{"formula": "LuSe5", "sg": "Cmcm", "case": "-3% biaxial strain in the (010) plane", "xc": "rev-vdW-DF2", "calculated VBM–CBM gap [eV]": 0.00}